First-principles data

HfZrCu2Sn4 [P4mm]; SOGGA; N(E) within ~0.4 eV of EF: 0.416 states/eV per atom
orthorhombic La₂OSe₂ [Cmcm]; SevenNet-l3i5+D3(BJ) (machine-learned potential); bulk modulus K: 73 GPa
tetragonal Ti₂Ru₄Ni₂AlSi₃ [I4mm]; r2SCAN (remark: doubtful: the cell and its end members may not have kept one structure); energy relative to the composition-weighted average of TiRu₂NiAl₂ and TiRu₂NiSi₂ in their P4mm forms: -25.55 meV/atom
cubic Mo₃Ru [Pm3̄n], Mo(Ru)× center, ruthenium-rich, 32 atoms/cell; r2SCAN; formation energy E_f: 0.04 eV
trigonal Sc₂Pd₃Al [P3̄m1]; r2SCAN; N(E) within ~0.4 eV of EF: 0.523 states/eV per atom
Mn2SnF6 [P-31m], (11-20) surface, 8.3 Å film; r2SCAN+rVV10; IP: 5.38 eV
orthorhombic Ba₅Ca [Amm2], Ca(Ba)× center (site 1 of 5), calcium-rich, 36 atoms/cell; PBEsol; formation energy E_f: 0.10 eV
Mg2YPd5 [I4/mmm], Cd substituting for Mg, 1 in 8; HSEsol; N(E) within ~0.4 eV of EF: 0.267 states/eV per atom